Calculated properties

compound & symmetry & case & functional & calculated band gap [eV] \\
\hline
W3S2Se2Te2 & P3m1 & P = 0.5 GPa & HSE06+D3 & 1.1 \\